{"formula": "spinel HgCr2O4", "case": "mercury-site indium, site fraction 1/4", "xc": "DFT (r2SCAN)", "remark": "doubtful: the moment doesn't fit the electron count, so bands are partly filled on this k-mesh", "net spin moment of the cell [μB]": 24.3, "largest spin moment on one atom [μB]": 2.950}
{"formula": "PuCl3", "sg": "No. 176", "case": "plutonium-site titanium, site fraction 1/6", "xc": "N12", "net spin moment of the cell [μB]": 26, "largest spin moment on one atom [μB]": 5.100}